Calculated properties

crystal; symmetry; case; method; atomic volume [Å³/atom]
tetragonal Al₆PAs₅; P-4m2, tetragonal; at 3 GPa; GFN1-xTB (tight binding); 20.8